First-principles data

* Cu2 In2 S1 Se1 Te2 in P1: LDA E_mix (ref. Cu2In2SSe3 and Cu2In2STe3, both C2) 2.219 meV per atom